Q: What does PBEsol give for Sr2NiCu [R3m]?
A: The elastic stiffness constant C13 is 10.66 GPa, the elastic stiffness constant C33 is 33.84 GPa, the elastic stiffness constant C44 is 5.46 GPa, the ν (Hill average) is 0.310, the polycrystalline longitudinal sound velocity is 3.127 km/s and the vt (polycrystal) is 1.640 km/s.

Task: estimate the PBEsol result for NaAg2InCl6 [R3, no. 146].
Answer: elastic stiffness constant C13 26.57 GPa, elastic stiffness constant C33 39.74 GPa, elastic stiffness constant C44 7.69 GPa and ν (Hill average) 0.394

Task: estimate the PBEsol result for BiGaO3 [R-3, no. 148] (remark: doubtful: it relaxed to a cell whose proportions differ from the given one's by over 8%).
Answer: elastic stiffness constant C13 23.10 GPa, elastic stiffness constant C33 15.76 GPa, elastic stiffness constant C44 21.11 GPa, ν (Hill average) 0.230, polycrystalline longitudinal sound velocity 3.215 km/s and vt (polycrystal) 1.903 km/s

Task: estimate the PBEsol result for Cs2MgBr4 [I4/mmm].
Answer: elastic stiffness constant C13 9.64 GPa, elastic stiffness constant C33 33.11 GPa, elastic stiffness constant C44 3.62 GPa, ν (Hill average) 0.314, polycrystalline longitudinal sound velocity 2.597 km/s and vt (polycrystal) 1.352 km/s